DFT results

- triclinic ordered In₀.₇Ga₀.₃(01-1) (P-1), top layer half a layer of Ga, then In: r2SCAN vacuum work function 4.0 eV